At the HSE06 ΔSCF on r2SCAN geometries level, Ge on Al's site next to Y on Al's site in alpha-Al2O3 [R-3c] (charge +1, atom: O with 2 Al at 1.86 to 1.91 Å, 1 Ge at 1.94 Å and 1 Y at 2.35 Å, 1.9 Å from the defect) (remark: such values missed their lab check) shows an O 1s core-level binding energy shift from the defect-free crystal of 0.40 eV.
According to r2SCAN ΔSCF on HSE06 geometries, an O atom (bonded to 2 Si at 1.62 to 1.68 Å with an angle of 116°; 3.0 Å from the defect's centre; 0.4 Å into the amorphous SiO2 from the interface) at a Ge dangling bond (backed by two Si and one Ge) (charge 0; spin moment 1 μB; 1.4 Å into the Si0.75Ge0.25 from the interface) in a stack of SiO2/relaxed Si0.75Ge0.25(001) (remark: atoms' shifts narrowly missed their lab check; one small model of the interface; the alloy is an ordered stand-in; the mean of any spin-split line) has an O 1s binding energy shift relative to the average inside the defect-free amorphous SiO2 of -1.41 eV.